When NiCuZnAl (space group F-43m) is calculated with PET-OMat-S (machine-learned potential), the Hill-averaged shear modulus G_H is 50.15 GPa, the VRH-averaged elastic modulus E is 133.8 GPa, the C11 is 157.1 GPa, the C12 is 123.6 GPa, the C44 is 100.1 GPa and the Poisson's ratio (Voigt–Reuss–Hill average) is 0.335.
We ran r²SCAN on BaSrGe2O6 (space group Fm-3m) and found that its formation energy per atom is -2.36 eV per atom.
When Ta4Mo (space group R-3m) is calculated with PBEsol, the DOS within ~0.2 eV of E_F is 1.061 states/eV per atom, the Hill-averaged shear modulus G_H is 75.60 GPa, the VRH-averaged elastic modulus E is 203.6 GPa, the C11 is 314.8 GPa, the C12 is 181.1 GPa and the C13 is 164.9 GPa.
We ran CHGNet 0.3.0 (machine-learned potential) on B2 NiAl (space group Pm-3m) (+1.5% shear strain between [110] and [001]) (remark: without LO-TO splitting) and found that its highest Γ-point phonon frequency is 179 1/cm.
We ran vdW-DF-C09 on L12 Pt3Ni (space group Pm-3m) ([110]–[001] shear strain: +4.5%) (remark: doubtful) and found that its net spin moment is 0.30 μB per atom.
When Ni4Au (space group R-3m) (under 6 GPa pressure) is calculated with LDA, the net spin moment is 0.45 μB per atom.
We ran PBEsol on BaRa2PbF8 (space group P4/mmm) and found that its speed of sound (longitudinal, polycrystalline) is 3.727 km s⁻¹, its S-wave velocity of the polycrystalline material is 1.867 km s⁻¹ and its elastic Debye temperature θ_D is 231.2 K.
We ran revM06 on Ba3P2 (space group P-3m1) (remark: doubtful) and found that its calculated E_gap is 1.76 eV.
When ZrGe (space group P6_3/mmc) is calculated with PBEsol, the basal-plane ρλ is 50.96 10⁻¹⁶ Ω m² and the ρλ along the c-axis is 33.49 10⁻¹⁶ Ω m².
When CsRb2ReO4 (space group I-4) (biaxially strained by +1.6% in the (001) plane) is calculated with PBEsol (remark: without LO-TO splitting), the highest Γ-point phonon frequency is 841 1/cm.
When AuCrSe2 (space group R3m) is calculated with PBEsol (remark: without LO-TO splitting), the highest Γ-point phonon frequency is 275 1/cm.
We ran PET-MAD-S 1.6 (machine-learned potential) on RaMg2S3 (space group Immm) and found that its V/N is 24.1 Å³ per atom.